{"compound": "gaseous Si(NMe2)3(OMe)⁺", "system": "doublet, cation of: tris(dimethylamino)(methoxy)silane", "method": "ωB97X-D3(BJ)", "highest Hirshfeld spin population on one dimethylamido ligand": 0.63, "Hirshfeld spin population on the methoxo ligand": 0.00}
{"compound": "gaseous Hf(NMe2)3(OH)⁻", "system": "doublet, anion of: tris(dimethylamido)(hydroxo)hafnium", "method": "ωB97X-D3(BJ)", "remark": "more diffuse functions might bind the anion more; the ion is at best metastable", "highest Hirshfeld spin population on one dimethylamido ligand": 0.18, "Hirshfeld spin population on the hydroxo ligand": 0.10}
{"compound": "gaseous Hf(NMe2)3(OiPr)⁻", "system": "doublet, anion of: tris(dimethylamido)(isopropoxo)hafnium", "method": "ωB97X-D3(BJ)", "remark": "the ion is at best metastable", "highest Hirshfeld spin population on one dimethylamido ligand": 0.14, "Hirshfeld spin population on the isopropoxo ligand": 0.10}